1. Cs2NaCrCl6 [Fm-3m], u: 7.0, double counting: following, kelvin: 600: PBEsol+DMFT at 600 K with U = 7 eV, paramagnetic energy gap from paramagnetic DMFT 2.3 eV, maximum single-axis long-lived local moment of the paramagnetic phase from DMFT 3.1 μ_B, largest DMFT instantaneous local moment m_inst along the spin quantisation axis 3.21 μ_B